Computed values

Compound & Symmetry & Method & Result \\
\hline
SrGeSe$_2$ & Pmc2$_1$ & r²SCAN+rVV10 shifted to the HSE06 gap & refractive index along the a axis at 589 nm 3.82; n$_b$(589 nm) 3.06; refractive index at 589 nm for light polarized along c 3.06 \\
ZnCaGe & P4/nmm & r²SCAN & ΔE$_f$ -0.57 eV atom⁻¹ \\